Crystal; Functional; Enthalpy of reaction at 298 K [eV]
reaction MoH2Cp2(g) + 10 NH3(g) → Mo(s) + 10 HCN(g) + 16 H2(g); CCSD(T) with measured sublimation enthalpies; 15.52